TaNi (P4/nmm) by MACE-MPA-0 (machine-learned potential) => G<sub>VRH</sub> 66.20 GPa, E<sub>Hill</sub> 175.0 GPa, elastic stiffness coefficient c<sub>11</sub> 204.4 GPa, elastic stiffness coefficient c<sub>12</sub> 140.1 GPa, elastic stiffness coefficient c<sub>13</sub> 129.5 GPa, elastic stiffness coefficient c<sub>33</sub> 274.4 GPa
Ni3Cu5 (Cmmm) by PET-OMat-S (machine-learned potential) => G<sub>VRH</sub> 63.47 GPa, E<sub>Hill</sub> 169.0 GPa, VRH Poisson's ratio 0.331, polycrystalline longitudinal elastic wave velocity v<sub>l</sub> 5.272 km s⁻¹, polycrystalline transverse sound velocity 2.649 km s⁻¹, Θ<sub>D</sub> (elastic) 393.8 K
HfMoAs (P-62m) by PET-OMat-S (machine-learned potential) => G<sub>VRH</sub> 104.7 GPa, E<sub>Hill</sub> 263.3 GPa, elastic stiffness coefficient c<sub>11</sub> 321.0 GPa, elastic stiffness coefficient c<sub>12</sub> 120.5 GPa, elastic stiffness coefficient c<sub>13</sub> 112.7 GPa, elastic stiffness coefficient c<sub>33</sub> 294.7 GPa
Si6CSn3Ge2 (C2) by SevenNet-0 (machine-learned potential) => G<sub>VRH</sub> 23.16 GPa, E<sub>Hill</sub> 62.50 GPa, frequency of the highest optical mode at Γ in the computed cell 564.3 cm^-1, mixing enthalpy with respect to C2 Si<sub>6</sub>CGe<sub>5</sub> and C2 Si<sub>6</sub>CSn<sub>5</sub> 6.623 meV atom⁻¹, VRH Poisson's ratio 0.349, polycrystalline longitudinal elastic wave velocity v<sub>l</sub> 4.798 km s⁻¹
TiNb3 (P4/mmm) by MACE-MPA-0 (machine-learned potential) => G<sub>VRH</sub> 8.86 GPa, E<sub>Hill</sub> 26.02 GPa, elastic stiffness coefficient c<sub>11</sub> 153.7 GPa, elastic stiffness coefficient c<sub>12</sub> 147.1 GPa, elastic stiffness coefficient c<sub>13</sub> 111.9 GPa, elastic stiffness coefficient c<sub>33</sub> 159.6 GPa; vs measured: Ti0.25Nb0.75 (alloy, Im-3m): Young's modulus = 104 GPa (298 K, dynamic impact)
strontium copper antimonide Sr<sub>2</sub>CuSb (No. 139) by optB88-vdW => G<sub>VRH</sub> 22.27 GPa, E<sub>Hill</sub> 55.21 GPa, elastic stiffness coefficient c<sub>11</sub> 63.67 GPa, elastic stiffness coefficient c<sub>12</sub> 26.67 GPa, elastic stiffness coefficient c<sub>13</sub> 15.76 GPa, elastic stiffness coefficient c<sub>33</sub> 73.85 GPa
Fe<sub>5</sub>Pt<sub>4</sub>Pd intermetallic (No. 10) by EAM (force field) => G<sub>VRH</sub> 58.36 GPa, E<sub>Hill</sub> 160.0 GPa, VRH Poisson's ratio 0.371, polycrystalline longitudinal elastic wave velocity v<sub>l</sub> 4.351 km s⁻¹, polycrystalline transverse sound velocity 1.972 km s⁻¹, Θ<sub>D</sub> (elastic) 282.2 K
InCu3Au4Sn4 (C2/m) by PET-OMat-S (machine-learned potential) => G<sub>VRH</sub> 15.10 GPa, E<sub>Hill</sub> 42.48 GPa, VRH Poisson's ratio 0.407, polycrystalline longitudinal elastic wave velocity v<sub>l</sub> 2.973 km s⁻¹, polycrystalline transverse sound velocity 1.179 km s⁻¹, Θ<sub>D</sub> (elastic) 146.6 K
BaInSb (Pnma) by GGA-PBEsol => G<sub>VRH</sub> 15.15 GPa, E<sub>Hill</sub> 38.94 GPa, VRH Poisson's ratio 0.285, polycrystalline longitudinal elastic wave velocity v<sub>l</sub> 2.932 km s⁻¹, polycrystalline transverse sound velocity 1.607 km s⁻¹, Θ<sub>D</sub> (elastic) 162.7 K
Ba<sub>2</sub>H<sub>2</sub>Br<sub>3</sub>Cl (No. 6) by PET-MAD-S 1.6 (machine-learned potential) => G<sub>VRH</sub> 10.77 GPa, E<sub>Hill</sub> 28.58 GPa, frequency of the highest optical mode at Γ in the computed cell 4428 cm^-1, mixing enthalpy with respect to P2/m BaHBr<sub>2</sub> and P2/m BaHCl<sub>2</sub> 6.868 meV atom⁻¹, VRH Poisson's ratio 0.327, polycrystalline longitudinal elastic wave velocity v<sub>l</sub> 3.200 km s⁻¹
TiNiCo<sub>6</sub> intermetallic (No. 225) by MACE-MPA-0 (machine-learned potential) => G<sub>VRH</sub> 83.33 GPa, E<sub>Hill</sub> 218.3 GPa, frequency of the highest optical mode at Γ in the computed cell 277.6 cm^-1, mixing enthalpy with respect to Pm-3m TiCo<sub>3</sub> and Pm-3m NiCo<sub>3</sub> 52.05 meV atom⁻¹, VRH Poisson's ratio 0.310, polycrystalline longitudinal elastic wave velocity v<sub>l</sub> 5.987 km s⁻¹
vanadium gallium silicide V<sub>2</sub>Ga<sub>3</sub>Si (No. 43) by MACE-MPA-0 (machine-learned potential) => G<sub>VRH</sub> 50.66 GPa, E<sub>Hill</sub> 123.7 GPa, frequency of the highest optical mode at Γ in the computed cell 308.6 cm^-1, VRH Poisson's ratio 0.221, polycrystalline longitudinal elastic wave velocity v<sub>l</sub> 4.976 km s⁻¹, polycrystalline transverse sound velocity 2.977 km s⁻¹
Y<sub>3</sub>MnAl<sub>3</sub>SiGe (No. 174) by r²SCAN (remark: doubtful) => G<sub>VRH</sub> 69.67 GPa, E<sub>Hill</sub> 165.2 GPa, frequency of the highest optical mode at Γ in the computed cell 305.2 cm^-1, orbital magnetic moment of the most magnetic element 0.006 μB, mixing enthalpy with respect to P-62m Y<sub>3</sub>MnAl<sub>3</sub>Si<sub>2</sub> and P-62m Y<sub>3</sub>MnAl<sub>3</sub>Ge<sub>2</sub> 0.069 meV atom⁻¹, VRH Poisson's ratio 0.185
ZrTi5Ga2C2 (Amm2) by SevenNet-l3i5 (machine-learned potential) => G<sub>VRH</sub> 50.94 GPa, E<sub>Hill</sub> 133.4 GPa, frequency of the highest optical mode at Γ in the computed cell 572.6 cm^-1, mixing enthalpy with respect to Cmcm Ti<sub>3</sub>GaC and Cmcm Zr<sub>3</sub>GaC -0.159 meV atom⁻¹, VRH Poisson's ratio 0.310, polycrystalline longitudinal elastic wave velocity v<sub>l</sub> 5.780 km s⁻¹
HfZrTi<sub>2</sub>S<sub>4</sub>Se<sub>4</sub> (No. 12) by r2SCAN+D3(BJ) => G<sub>VRH</sub> 26.26 GPa, E<sub>Hill</sub> 63.83 GPa, VRH Poisson's ratio 0.215
Rb<sub>3</sub>TeF (No. 221) by HSE06 => G<sub>VRH</sub> 12.06 GPa, E<sub>Hill</sub> 29.89 GPa, elastic stiffness coefficient c<sub>11</sub> 38.29 GPa, elastic stiffness coefficient c<sub>12</sub> 9.49 GPa, elastic stiffness coefficient c<sub>44</sub> 10.71 GPa, VRH Poisson's ratio 0.239
CaMg<sub>5</sub>ZnCu intermetallic (No. 44) by PET-OMat-S (machine-learned potential) => G<sub>VRH</sub> 16.50 GPa, E<sub>Hill</sub> 43.19 GPa, frequency of the highest optical mode at Γ in the computed cell 271.9 cm^-1, VRH Poisson's ratio 0.308, polycrystalline longitudinal elastic wave velocity v<sub>l</sub> 4.695 km s⁻¹, polycrystalline transverse sound velocity 2.471 km s⁻¹
AuAgCuIn<sub>3</sub> intermetallic (No. 12) by MACE-MPA-0 (machine-learned potential) => G<sub>VRH</sub> 6.90 GPa, E<sub>Hill</sub> 19.97 GPa, VRH Poisson's ratio 0.446, polycrystalline longitudinal elastic wave velocity v<sub>l</sub> 2.717 km s⁻¹, polycrystalline transverse sound velocity 0.848 km s⁻¹, Θ<sub>D</sub> (elastic) 105.0 K
Y<sub>5</sub>Pd<sub>4</sub>In intermetallic (No. 123) by MACE-MPA-0 (machine-learned potential) => G<sub>VRH</sub> 29.59 GPa, E<sub>Hill</sub> 78.23 GPa, elastic stiffness coefficient c<sub>11</sub> 113.4 GPa, elastic stiffness coefficient c<sub>12</sub> 50.68 GPa, elastic stiffness coefficient c<sub>13</sub> 56.33 GPa, elastic stiffness coefficient c<sub>33</sub> 104.8 GPa
Mo<sub>5</sub>B<sub>2</sub>P (No. 140) by PET-OMat-S (machine-learned potential) => G<sub>VRH</sub> 111.1 GPa, E<sub>Hill</sub> 292.6 GPa, elastic stiffness coefficient c<sub>11</sub> 441.8 GPa, elastic stiffness coefficient c<sub>12</sub> 162.5 GPa, elastic stiffness coefficient c<sub>13</sub> 210.5 GPa, elastic stiffness coefficient c<sub>33</sub> 348.3 GPa
YNi<sub>2</sub>Al<sub>2</sub> intermetallic (No. 139) by PET-OMat-S (machine-learned potential) => G<sub>VRH</sub> 32.21 GPa, E<sub>Hill</sub> 87.72 GPa, elastic stiffness coefficient c<sub>11</sub> 140.4 GPa, elastic stiffness coefficient c<sub>12</sub> 79.59 GPa, elastic stiffness coefficient c<sub>13</sub> 94.00 GPa, elastic stiffness coefficient c<sub>33</sub> 134.6 GPa
Ti3Ni13 (P-6m2) by MEAM (force field) => G<sub>VRH</sub> 76.26 GPa, E<sub>Hill</sub> 197.5 GPa, elastic stiffness coefficient c<sub>11</sub> 258.6 GPa, elastic stiffness coefficient c<sub>12</sub> 111.8 GPa, elastic stiffness coefficient c<sub>13</sub> 105.1 GPa, elastic stiffness coefficient c<sub>33</sub> 285.7 GPa
NaSiGe5 (Cmc21) by MACE-MPA-0 (machine-learned potential) (remark: doubtful: it relaxed to a cell whose proportions differ from the given one's by over 8%) => G<sub>VRH</sub> 23.74 GPa, E<sub>Hill</sub> 61.79 GPa, frequency of the highest optical mode at Γ in the computed cell 294.1 cm^-1, mixing enthalpy with respect to Cmcm NaSi<sub>6</sub> and Cmcm NaGe<sub>6</sub> 6.828 meV atom⁻¹, VRH Poisson's ratio 0.301, polycrystalline longitudinal elastic wave velocity v<sub>l</sub> 4.317 km s⁻¹
barium titanium nickel arsenide BaTiNiAs<sub>2</sub> (No. 119) by PET-OMat-S (machine-learned potential) => G<sub>VRH</sub> 29.83 GPa, E<sub>Hill</sub> 76.86 GPa, elastic stiffness coefficient c<sub>11</sub> 103.8 GPa, elastic stiffness coefficient c<sub>12</sub> 39.16 GPa, elastic stiffness coefficient c<sub>13</sub> 45.77 GPa, elastic stiffness coefficient c<sub>33</sub> 78.49 GPa
AlSeCl (No. 156) by rev-vdW-DF2 => G<sub>VRH</sub> 13.34 GPa, E<sub>Hill</sub> 33.79 GPa, elastic stiffness coefficient c<sub>11</sub> 72.62 GPa, elastic stiffness coefficient c<sub>12</sub> 21.46 GPa, elastic stiffness coefficient c<sub>13</sub> 6.04 GPa, elastic stiffness coefficient c<sub>33</sub> 30.09 GPa
Li3AcAs2 (C2/m) by r²SCAN => G<sub>VRH</sub> 38.77 GPa, E<sub>Hill</sub> 92.68 GPa, VRH Poisson's ratio 0.195, polycrystalline longitudinal elastic wave velocity v<sub>l</sub> 4.372 km s⁻¹, polycrystalline transverse sound velocity 2.690 km s⁻¹, Θ<sub>D</sub> (elastic) 322.7 K
FePd<sub>2</sub>Cu intermetallic (No. 139) by EAM (force field) => G<sub>VRH</sub> 46.11 GPa, E<sub>Hill</sub> 126.4 GPa, elastic stiffness coefficient c<sub>11</sub> 204.2 GPa, elastic stiffness coefficient c<sub>12</sub> 141.2 GPa, elastic stiffness coefficient c<sub>13</sub> 149.8 GPa, elastic stiffness coefficient c<sub>33</sub> 176.9 GPa
BaPd<sub>2</sub>Al<sub>5</sub> intermetallic (No. 71) by MACE-MPA-0 (machine-learned potential) => G<sub>VRH</sub> 39.57 GPa, E<sub>Hill</sub> 101.2 GPa, VRH Poisson's ratio 0.278, polycrystalline longitudinal elastic wave velocity v<sub>l</sub> 5.058 km s⁻¹, polycrystalline transverse sound velocity 2.805 km s⁻¹, Θ<sub>D</sub> (elastic) 342.6 K
Hf<sub>3</sub>CP (No. 63) by PET-OMAD-S (machine-learned potential) => G<sub>VRH</sub> 108.5 GPa, E<sub>Hill</sub> 268.6 GPa, frequency of the highest optical mode at Γ in the computed cell 649.0 cm^-1, VRH Poisson's ratio 0.237, polycrystalline longitudinal elastic wave velocity v<sub>l</sub> 5.053 km s⁻¹, polycrystalline transverse sound velocity 2.966 km s⁻¹
Ga2Al3As3Sb2 (Imm2) by PET-OMAD-S (machine-learned potential) => G<sub>VRH</sub> 31.64 GPa, E<sub>Hill</sub> 80.38 GPa, VRH Poisson's ratio 0.270, calculated Vickers hardness (empirical relation) 4.778 GPa, polycrystalline longitudinal elastic wave velocity v<sub>l</sub> 4.703 km s⁻¹, polycrystalline transverse sound velocity 2.639 km s⁻¹
Ca<sub>3</sub>IrSn<sub>3</sub> intermetallic (No. 12) by PET-MAD-S 1.6 (machine-learned potential) => G<sub>VRH</sub> 24.88 GPa, E<sub>Hill</sub> 63.84 GPa, VRH Poisson's ratio 0.283, polycrystalline longitudinal elastic wave velocity v<sub>l</sub> 3.730 km s⁻¹, polycrystalline transverse sound velocity 2.052 km s⁻¹, Θ<sub>D</sub> (elastic) 227.4 K
Co<sub>12</sub>NiPd<sub>3</sub> intermetallic (No. 187) by PET-OMat-S (machine-learned potential) => G<sub>VRH</sub> 84.49 GPa, E<sub>Hill</sub> 218.7 GPa, elastic stiffness coefficient c<sub>11</sub> 305.6 GPa, elastic stiffness coefficient c<sub>12</sub> 130.2 GPa, elastic stiffness coefficient c<sub>13</sub> 99.01 GPa, elastic stiffness coefficient c<sub>33</sub> 325.1 GPa